[DFT (PBEsol)] cubic SrTiO3 [Pm-3m]: elastic modulus C33 = 350 GPa, elastic modulus C44 = 114 GPa, elastic modulus C66 = 114 GPa [experiment: C44 121.5 GPa (cubic, single crystal, 298 K)]